## Cd$_{2}$As$_{3}$I in C2/c, No. 15
r²SCAN+rVV10 results
formation energy from the elements: -0.3 eV atom⁻¹

## Cs2PbFe(CN)6 in Fm-3m
r²SCAN+rVV10 results
formation energy from the elements: -0.1 eV atom⁻¹

## Ag$_{2}$RuNbO$_{6}$ in R-3, No. 148
r2SCAN meta-GGA results
formation energy from the elements: -1.4 eV atom⁻¹

## FeTcF$_{6}$ in P-1, No. 2
r²SCAN+U results
formation energy from the elements: -2.5 eV atom⁻¹

## Ca3SbN in Pm-3m
r²SCAN+rVV10 results
formation energy from the elements: -1.3 eV atom⁻¹

## Li$_{2}$GeF$_{6}$ (lithium hexafluorogermanate) in P-31m, No. 162
r2SCAN meta-GGA results
formation energy from the elements: -3.0 eV atom⁻¹

## Sn$_{2}$WO$_{3}$F$_{4}$ in P-1, No. 2, without spin polarization
r²SCAN+rVV10 results
formation energy from the elements: -2.3 eV atom⁻¹

## Li$_{3}$V$_{2}$O$_{5}$ in C2/m, No. 12
r2SCAN meta-GGA results
formation energy from the elements: -2.5 eV atom⁻¹